Calculations on a Ga atom (bonded to 4 O; 3.74 Å from the defect) at interstitial H (charge -1; as H on metal; nearest metals Zn at 1.6 Å, Zn at 1.8 Å, In at 2.7 Å, Zn at 3.2 Å and Zn at 3.6 Å) in amorphous InGaZnO4 generated with a cooling rate of 270 K/ps with LAK on r2SCAN geometries (remark: such values missed their lab check; a learned potential made the glass; the structure isn't a minimum in HSE06; usually not the lowest form at this charge) yield a ⁷¹Ga C_Q of 20.4 MHz.